{"compound": "bare Ir(111)", "system": "ordered monolayer of the carboxylic acid C13H26O2 (R-COOH → RCOO* + ½ H2, R = dodecyl), 4.49 molecules per nm², 2 per cell", "method": "rev-vdW-DF2", "remark": "this kind of calculation missed its lab check; such tilts were far too large", "tail tilt ⟨θ⟩ from the surface normal [deg]": 38.5}